Within LDA, W2TaMo3 in Cmm2, No. 35 (at the lattice parameters of Ti2TaMo3) is found to have an average DOS within approximately ±0.2 eV of the Fermi level of 0.493 states/eV per atom.
Within MACE-MPA-0 (machine-learned potential), Pd5Pt3Si4 in I-42m, No. 121 is found to have a G_VRH of 47.75 GPa, a Young's modulus (Voigt–Reuss–Hill average) of 130.1 GPa, a highest phonon frequency at q = 0 for the cell used in the calculation of 362.2 cm⁻¹, a VRH Poisson's ratio of 0.362, a longitudinal wave velocity of the polycrystalline aggregate of 4.509 km/s and a S-wave velocity of the polycrystalline material of 2.095 km/s.
Within r²SCAN, K2Li2HfTe4 in C222 is found to have a density ρ of 4.147 g/cc, an average nearest-neighbour interatomic distance of 2.975 angstrom, a lattice parameter along the a axis of 6.567 angstrom, a unit cell dimension b of 14.53 angstrom, a c lattice constant of 6.554 angstrom and a ⟨dNN⟩ (Hf site, 4-fold coordination) of 2.715 angstrom.
Within LDA, ZnAc2O4 in I4/mmm, No. 139 is found to have a heat of formation of -3.1 eV per atom.